Calculated properties

crystal; space group; system; functional; result
Cd2HgLa4Si4Zn; C2; external pressure of 3 GPa; r2SCAN meta-GGA; density of states within about 0.4 eV of the Fermi level 0.545 states/eV per atom
Hf3Se7Te3Ti2; P3m1; same cell size and shape as Hf3Zr2Se7Te3; HSE06+D3(BJ); density of states within about 0.4 eV of the Fermi level 0.159 states/eV per atom
Mo4Se10Zr; P-3m1; -; rVV10; density of states within about 0.4 eV of the Fermi level 0.623 states/eV per atom
Mn2SiSnY; I4mm; uniaxially strained by -1% along [110]; DFT (PBEsol); "density of states within about 0.4 eV of the Fermi level 0.572 states/eV per atom; largest spin moment on one atom 2.181 μB; energy relative to the unstrained cell 1.102 meV/atom; uniaxial stress, positive in tension -1.907 GPa"
Ca2NiO4; I4/mmm; ferromagnetic (001) planes stacked antiferromagnetically; r2SCAN meta-GGA; "density of states within about 0.4 eV of the Fermi level 0.717 states/eV per atom; largest spin moment on one atom 0.350 μB; energy relative to the ferromagnetic start -1.77 meV per Ni atom"
O6ScTi2V; R3; R3 site ordering, fraction of unlike pairs = 100%; r2SCAN meta-GGA; "density of states within about 0.4 eV of the Fermi level 0.463 states/eV per atom; spin polarisation near the Fermi level 64.18 %; largest spin moment on one atom 2.336 μB"
Al3B5N5Sb3; P3m1; -; SCAN+rVV10; density of states within about 0.4 eV of the Fermi level 0.334 states/eV per atom
Nb2PtS8Ti; P3m1; -; GFN1-xTB (tight binding); density of states within about 0.4 eV of the Fermi level 0.915 states/eV per atom